First-principles data

formula & symmetry & case & lab value & theory & enthalpy of formation [eV atom⁻¹] \\
\hline
monoclinic Ag₂In₂Te₃S & C2 & - & - & r²SCAN & -0.41 \\
tetragonal Ni₆AlGe & P4/mmm & - & - & r²SCAN & -0.34 \\
monoclinic LiBi₄Nb₃O₁₄ & C2/c & - & - & r²SCAN & -2.20 \\
triclinic Cu₇Mn₁₁O₂₄ & P1 & - & - & r2SCAN+U & -1.59 \\
hexagonal CaNi₅ & P6/mmm & - & - & PBEsol & -0.09 \\
cubic NaCa₆La & Fm-3m & no spin & - & r²SCAN & 0.10 \\
orthorhombic Ca₂PtSi₂ & Immm & - & - & r²SCAN & -0.84 \\
ZrCuSiAs-type LaMnAsO & P4/nmm & - & - & r²SCAN & -2.20 \\
monoclinic Ba₆Y₂Al₄O₁₅ & P2/c & - & - & r²SCAN & -3.33 \\
hexagonal Tm₅Ir₁₉P₁₂ & P-62m & - & - & r²SCAN & -0.89 \\
InGaSeS2 & R3m & - & - & r2SCAN+rVV10 & -0.73 \\
orthorhombic Sr₂CuF₆ & Cmce & - & - & r2SCAN+U & -3.44 \\
rhombohedral Bi2Te3 & R-3m & no spin & Bi2Te3 (R-3m): formation enthalpy -77.4 kJ/mol (298 K) & r2SCAN+rVV10 & -0.27 \\
TaNbTe4 & P1 & - & - & r2SCAN+rVV10 & -0.48 \\
orthorhombic Mn₃Fe & Pmmm & - & - & r²SCAN & 0.04 \\
orthorhombic LaCu₄Al & Cmmm & - & - & r²SCAN & -0.28 \\